Computed values

Task: estimate the PBEsol result for a Cl atom occupying a S lattice site (6-fold site) in tetragonal RaCrS$_{2}$ (P4/nmm, #129) (1 out of 16).
Answer: lattice constant a 4.608 Å, lattice constant c 9.100 Å, mean distance from the doped site to its nearest neighbour 2.577 Å and change in volume per atom 0.487 %

Task: estimate the HSE06 result for the cubic BaCaAu$_{2}$ (110) surface (Fm$\bar{3}$m, #225) (10.7-Å-thick slab).
Answer: work function 2.22 eV

Q: What does HSE06 give for an Ag atom occupying a Hg lattice site (10-fold site) in monoclinic Ba$_{3}$Hg$_{10}$In (C2/m, #12) (1 out of 20)?
A: The substitution energy is 0.41 eV.

Task: estimate the r2SCAN result for a neutral vacant C site (site 3 of 5) in monoclinic Zr$_{2}$Ta$_{2}$WC$_{5}$ (Cm, #8) (30-atom supercell).
Answer: mean outward shift of the defect site's first shell of neighbours 0.111 Å and largest shift of a host atom 0.147 Å

Q: What does r2SCAN give for the (110) surface of Rb2AgRhCl6 (Fm-3m) (10.5 Å film)?
A: The mean distance to the nearest neighbour is 2.597 Å, the distance between the film's outermost nuclei is 10.43 Å and the shortest distance between two atoms is 2.312 Å.

Q: What does r2SCAN give for a neutral Fe vacancy (site 1 of 6) in MnFe9CoPt (P4mm) (24-atom cell)?
A: The mean outward shift of the defect site's first shell of neighbours is -0.034 Å and the largest shift of a host atom is 0.123 Å.

Q: What does TM give for trigonal NbCoTe$_{2}$ (P3m1, #156)?
A: The calculated band gap is 0.54 eV.

Q: What does r2SCAN+rVV10+SOC give for a Sc atom occupying a Sr lattice site (13-fold site) in monoclinic Ba$_{5}$Sr$_{5}$Mg$_{2}$ (C2/m, #12) (1 out of 15)?
A: The density of states within about 0.4 eV of the Fermi level is 1.355 states/eV per atom.

Q: What does PBEsol give for Al2InGaP3Sb (Amm2) (remark: doubtful)?
A: The static dielectric constant is 12.9.

Q: What does r2SCAN give for the (010) surface of LaNi2Zn5 (Immm) (10.8 Å film)?
A: The density of states within about 0.2 eV of the Fermi level is 0.501 states/eV per atom.

Task: estimate the HSE06+D3(BJ) result for a neutral vacant Te site (3-fold site) in β-TeI (iodine-rich, 24 atoms/cell) (remark: doubtful: it includes the strain energy of another functional's geometry).
Answer: formation energy -0.02 eV

Task: estimate the HSE06 result for the trigonal MgBe$_{2}$P$_{2}$ (11$\bar{2}$0) surface (P$\bar{3}$m1, #164) (9.1-Å-thick slab).
Answer: mean distance to the nearest neighbour 2.238 Å, distance between the film's outermost nuclei 7.472 Å and shortest distance between two atoms 2.107 Å

Task: estimate the r2SCAN result for neutral C at an interstitial site in monoclinic Sr$_{2}$AgGe$_{2}$ (C2/m, #12) (30-atom supercell).
Answer: density of states within about 0.4 eV of the Fermi level 0.319 states/eV per atom

Q: What does PBEsol give for CuPtBiS3 (P212121)?
A: The calculated band gap is 0.45 eV.

Q: What does PBEsol+DMFT give for the tetragonal Pd$_{6}$CuAs (100) surface (I4/mmm, #139) (4.0-Å-thick slab)?
A: The largest lasting moment of a d shell in the paramagnet is 0.050 μB, the largest instantaneous moment of a d shell is 0.702 μB and the mass enhancement of the quasiparticles is 1.057.

Q: What does r2SCAN give for tetragonal Y$_{2}$PtAg (P4/mmm, #123)?
A: The volume is 22.4 Å³/atom.

Q: What does r2SCAN+D3(BJ) give for Hf4PtS10 (C2/m) (remark: doubtful)?
A: The electron effective mass is 0.95 m_e.

Q: What does PET-OMAD-S (machine-learned potential) give for a Cs atom occupying a K lattice site in monoclinic KIBr$_{6}$ (C2/m, #12) (1 out of 4)?
A: The substitution energy is -0.26 eV.

Q: What does PBEsol give for monoclinic LaAsP (P2$_{1}$/c, #14)?
A: The calculated gap between filled and empty levels is 0.000 eV.

Task: estimate the optB88-vdW result for the orthorhombic SrS$_{3}$ (100) surface (Aea2, #41) (10.1-Å-thick slab).
Answer: surface energy 0.50 J/m2

Q: What does r2SCAN+SOC give for a Rh atom occupying a Mg lattice site in zincblende MgSe (with 12.5% rhodium)?
A: The net spin moment of the cell is 2.988 μB, the largest spin moment on one atom is 1.891 μB and the largest orbital moment on one atom, in size is 0.197 μB.

Task: estimate the HSE06 result for a neutral vacant Cu site (site 2 of 3) in orthorhombic Pt$_{6}$AuCu$_{5}$ (Immm, #71) (36-atom supercell).
Answer: density of states within about 0.4 eV of the Fermi level 0.546 states/eV per atom

Q: What does BEEF-vdW give for Rb2NaRuF6 (1 1 0) (Fm-3m) (12.0 Å thick)?
A: The calculated band gap is 0.00 eV.

Task: estimate the HISS result for a (0001)-oriented film of Au$_{8}$AgZn$_{6}$ (ca. 11 Å thick, in the ordered crystal's own setting, outermost Au sites occupied by Pd) (remark: doubtful: the k-mesh, or the interpolation on it, may be too coarse).
Answer: work function 4.66 eV

Q: What does WC give for the (110) surface of Na3BrI2 (I4/mmm) (15.7 Å film)?
A: The electron affinity is 2.43 eV.

Q: What does r2SCAN give for Br substituting for S (site 1 of 7) in Nb2Mo2S7Se (P3m1) (1 in 21)?
A: The density of states within about 0.4 eV of the Fermi level is 0.331 states/eV per atom.

Q: What does r2SCAN+rVV10 give for a 2D form of monoclinic Hf$_{3}$Ta$_{2}$Se$_{10}$ (C2/m, #12) (1 ML)?
A: The density of states within about 0.2 eV of the Fermi level is 0.311 states/eV per atom.

Q: What does HISS give for the rhombohedral InAlAsSb (11$\bar{2}$0) surface (R3m, #160) (4.3-Å-thick slab)?
A: The electron affinity is 3.48 eV.

Task: estimate the r2SCAN result for a neutral vacant Se site (next to 1 Cd and 3 Zn) in monoclinic Cd$_{2}$Zn$_{3}$SSe$_{4}$ (C2, #5) (40-atom host supercell, chemical potentials taken from the elemental phases).
Answer: formation energy 3.46 eV

Q: What does HSE06+D3 give for a 2D form of trigonal Li$_{2}$PdBr$_{6}$ (P$\bar{3}$1m, #162) (N = 3 layers)?
A: The calculated band gap is 2.23 eV.

Task: estimate the HSE06+D3(BJ) result for a neutral Pt vacancy (next to 4 Se and 2 Te) in Pt2Se3Te (Pm) (24-atom cell) (remark: doubtful: the cell, or its vacuum, may be too small for this result).
Answer: density of states within about 0.4 eV of the Fermi level 0.252 states/eV per atom

Q: What does PBEsol give for a neutral Sc-on-Ag antisite defect in rhombohedral ScAgSe$_{2}$ (R3m, #160) (28-atom supercell)?
A: The calculated widest gap near the Fermi level is 0.874 eV and the calculated gap between filled and empty levels is 0.000 eV.